First-principles data

* amorphous gallium-zinc oxide (1:5 Ga:Zn), Zn atom (bonded to 4 O; 3.04 Å from the defect) at an O vacancy holding one H (charge +1; as H on metal; the missing O was bonded to 1 Ga and 2 Zn; nearest metals Zn at 1.7 Å, Zn at 1.8 Å, Ga at 2.9 Å, Zn at 3.0 Å and Zn at 3.5 Å): HSE06 on r2SCAN geometries (remark: such values missed their lab check; a learned potential made the glass; the sign means little, as η is near 1) quadrupole coupling C_Q of ⁶⁷Zn -26.6 MHz
* amorphous indium-zinc oxide (1:3 In:Zn), Zn atom (bonded to 4 O; 2.71 Å from the defect) at interstitial H (charge -1; as H on metal; nearest metals Zn at 1.5 Å, Zn at 1.8 Å, Zn at 2.1 Å, Zn at 2.7 Å and Zn at 3.1 Å): HSE06 on r2SCAN geometries (remark: such values missed their lab check; a learned potential made the glass; usually not the lowest form at this charge) quadrupole coupling C_Q of ⁶⁷Zn -15.7 MHz
* amorphous gallium-zinc oxide (1:2 Ga:Zn), Zn atom (bonded to 4 O; 3.65 Å from the defect) at an O vacancy (charge 0; the missing O was bonded to 2 Ga and 2 Zn; nearest metals Ga at 1.5 Å, Zn at 1.5 Å, Ga at 1.9 Å, Zn at 2.9 Å and Ga at 3.5 Å): LAK on r2SCAN geometries (remark: such values missed their lab check; a learned potential made the glass) quadrupole coupling C_Q of ⁶⁷Zn -24.7 MHz
* amorphous In-Zn oxide (In:Zn = 1:2), Zn atom (with a share of the trapped electrons; neighbours O at 1.96, 1.99 and 2.08 Å; nearest metal Zn at 2.44 Å; 1.65 Å from the defect) at an O vacancy (charge 0; the missing O was bonded to 3 Zn; nearest metals Zn at 1.5 Å, Zn at 1.7 Å, Zn at 1.7 Å, Zn at 2.9 Å and Zn at 3.2 Å): LAK on r2SCAN geometries (remark: such values missed their lab check; a learned potential made the glass) quadrupole coupling C_Q of ⁶⁷Zn 17.0 MHz, field-gradient asymmetry η 0.84
* amorphous gallium-zinc oxide (1:1 Ga:Zn), Zn atom (bonded to 4 O at 1.92 to 2.22 Å) (the lower in coupling of 2 such), no defects, quench #5: HSE06 on r2SCAN geometries (remark: such values missed their lab check; a learned potential made the glass) quadrupole coupling C_Q of ⁶⁷Zn 28.2 MHz
* amorphous phase of In-Ga-Zn-O with 1:3:6 cation stoichiometry, Zn atom (bonded to 3 O and 1 H; to 4 O without the defect; 1.85 Å from the defect) at interstitial H (charge -1; as H on metal; nearest metals Zn at 1.6 Å, Zn at 1.8 Å, Ga at 2.5 Å, Zn at 3.1 Å and In at 3.2 Å): r2SCAN meta-GGA (remark: such values missed their lab check; a learned potential made the glass; usually not the lowest form at this charge) quadrupole coupling C_Q of ⁶⁷Zn 24.4 MHz, field-gradient asymmetry η 0.82
* amorphous In-Zn oxide (In:Zn = 1:5), Zn atom (bonded to 4 O; 3.65 Å from the defect) at interstitial H (charge +1; as a hydroxyl; nearest metals Zn at 2.3 Å, Zn at 2.4 Å, In at 2.5 Å, In at 2.7 Å and Zn at 2.9 Å): r2SCAN meta-GGA (remark: such values missed their lab check; a learned potential made the glass) quadrupole coupling C_Q of ⁶⁷Zn 13.1 MHz, field-gradient asymmetry η 0.46
* amorphous indium-zinc oxide (1:1 In:Zn), Zn atom (bonded to 5 O; 3.00 Å from the defect) at interstitial H (charge -1; as H on metal; nearest metals In at 1.8 Å, In at 1.9 Å, Zn at 2.9 Å, Zn at 3.0 Å and Zn at 3.2 Å): r2SCAN meta-GGA (remark: such values missed their lab check; a learned potential made the glass; usually not the lowest form at this charge) quadrupole coupling C_Q of ⁶⁷Zn 25.3 MHz, field-gradient asymmetry η 0.51
* amorphous gallium-zinc oxide (2:1 Ga:Zn), Zn atom (bonded to 4 O; 3.55 Å from the defect) at an O vacancy with one H 2.5 Å away (charge -1; as H on metal; the missing O was bonded to 2 Ga and 2 Zn; the metals nearest to the vacant site are Zn at 1.6 Å, Ga at 2.1 Å, Ga at 2.2 Å, Zn at 2.4 Å and Ga at 3.6 Å): HSE06 on r2SCAN geometries (remark: such values missed their lab check; a learned potential made the glass; metals trap two of the electrons) quadrupole coupling C_Q of ⁶⁷Zn 28.0 MHz
* amorphous phase of In-Ga-Zn-O with 1:1:4 cation stoichiometry, Zn atom (bonded to 5 O; 3.80 Å from the defect) at interstitial H (charge -1; as a hydroxyl; nearest metals Zn at 2.5 Å, Zn at 2.5 Å, Zn at 2.5 Å, Zn at 2.8 Å and Ga at 3.2 Å): r2SCAN meta-GGA (remark: such values missed their lab check; a learned potential made the glass; it may ionize in a larger cell; metals trap two of the electrons, and in HSE06 such forms are almost never as stable as charge +1) quadrupole coupling C_Q of ⁶⁷Zn 17.6 MHz, field-gradient asymmetry η 0.39